DFT results

Hf5Se8 (C2/m) by r2SCAN+rVV10 -> computed band gap 0.00 eV
Suzuki phase Li6MgBr8 by r2SCAN meta-GGA -> ΔEf -1.73 eV/atom